{"formula": "TaRuO4", "sg": "I41md", "case": "(110) surface, 9.6 Å film", "xc": "LDA", "remark": "doubtful", "work function [eV]": 6.20}
{"formula": "tetragonal TiPbO3", "sg": "P4mm", "case": "point defect Ga_Pb, Ga doping level: 25%", "xc": "HSE06", "calculated gap between filled and empty levels [eV]": 1.347, "net spin moment of the cell [μB]": 1, "largest spin moment on one atom [μB]": 0.409}
{"formula": "RuMo3", "sg": "Pm-3n", "case": "point defect Ag_Ru, 1 of 8 replaced", "xc": "r²SCAN", "lattice constant a [Å]": 4.966, "mean distance from the doped site to its 12 nearest neighbours [Å]": 2.816, "change in volume per atom [%]": 0.489}
{"formula": "Mo2TiWSe8", "sg": "Pmm2", "case": "point defect Va_Se⁰ (next to 2 Mo and 1 Ti), supercell size: 24 atoms", "xc": "r²SCAN+rVV10", "mean outward shift of the defect site's first shell of neighbours [Å]": 0.189, "largest shift of a host atom [Å]": 0.476}